Simulation summary

formula & space group & theory & result \\
\hline
monoclinic K2Cu2TeO6 & C2/m, No. 12 & r2SCAN+U & nearest neighbours (Te–O) 1.92 Å; nearest neighbours (Cu–O) 1.99 Å; nearest neighbours (K–O) 2.58 Å \\
tetragonal BaGdB12 & P4/mmm, No. 123 & r2SCAN & nearest neighbours (B–B) 1.64 Å; nearest neighbours (Gd–B) 3.04 Å; nearest neighbours (Ba–B) 3.08 Å \\
SrMgCuZn2 & Imm2 & r2SCAN & nearest neighbours (Cu–Zn) 2.52 Å; nearest neighbours (Mg–Cu) 2.63 Å; nearest neighbours (Sr–Cu) 3.25 Å \\
La4RhGa12 & Im-3m & r2SCAN & nearest neighbours (Rh–Ga) 2.59 Å; nearest neighbours (Ga–Ga) 2.89 Å; nearest neighbours (La–Ga) 3.14 Å \\